DFT results

HCl adsorbed on bare GaP(110), coverage 0.80 per nm², intact by r2SCAN+rVV10 (remark: at best metastable, as a reacted form is lower in r2SCAN+rVV10) → closest bonding distance of adsorbate Cl to surface Ga 2.76 angstrom, largest Cl-H bond length change upon adsorption 0.010 angstrom
ZnCl₂ on bare beta-Ga₂O₃(010), not dissociated, surface concentration 0.73E14 cm-2 by r2SCAN+rVV10 (remark: the surface is metastable, as it has a lower form; at best metastable, as a reacted form is lower in r2SCAN+rVV10) → closest bonding distance of adsorbate Cl to surface Ga 2.43 angstrom, closest bonding distance of adsorbate Zn to surface O 1.97 angstrom, largest Zn-Cl bond length change upon adsorption 0.164 angstrom
clean GaSb(110) with adsorbed HCl, not dissociated, surface concentration 0.63E14 cm-2 by r2SCAN+rVV10 → closest bonding distance of adsorbate Cl to surface Ga 2.75 angstrom, largest Cl-H bond length change upon adsorption 0.065 angstrom
atomic Cl adsorbed on GaN(0001), with three Cl for every four top Ga atoms, coverage 0.95 per nm² by r2SCAN+rVV10 (remark: the slab has an unscreened polarization field; at best metastable, as a reacted form is lower in r2SCAN+rVV10) → closest bonding distance of adsorbate Cl to surface Ga 2.25 angstrom